Computed values

According to r²SCAN, In6Ni3Pr [Pmmn, No. 59] has a closest Ni–In contact distance of 2.55 angstrom and a closest Pr–In contact distance of 3.31 angstrom.
According to r2SCAN+rVV10, C5H6N2O3 [P21/c, No. 14] has a C 2p PDOS per atom integrated over occupied states of 2.5, a DOS-weighted average of E − E_VBM over occupied C 2p states of -5.07 eV, a H 1s PDOS per atom integrated over occupied states of 0.6, a DOS-weighted average of E − E_VBM over occupied H 1s states of -6.28 eV, an O 2p PDOS per atom integrated over occupied states of 4.8 and a DOS-weighted average of E − E_VBM over occupied O 2p states of -3.20 eV.
According to r²SCAN, MoNa2Nb2S6 [R32, No. 155] has a hull distance of 0.0 meV/atom, a cohesive energy per atom of 4.83 eV atom⁻¹ and a ρ of 4.12 g cm⁻³.
At the r²SCAN level, Sr2Au4In3Al [P-4m2] shows an interband ε2 at 0.5 eV of 103, an interband ε2 at 0.75 eV of 43, an interband ε2 at 1 eV of 32, an interband ε2 at 1.25 eV of 24, an interband ε2 at 1.5 eV of 22 and an interband ε2 at 2 eV of 18.